Computed values

RPBE predicts that Mn diffusion along the Σ17 (410)[001] symmetric tilt grain boundary in fcc Cu (remark: the same calculation in r2SCAN missed its lab check; may depend on the cell's width) has a migration barrier of the Mn interstitial or interstitialcy (along [001]) of 0.71 eV and a migration barrier of the Mn interstitial or interstitialcy (along [1-40]) of 1.53 eV.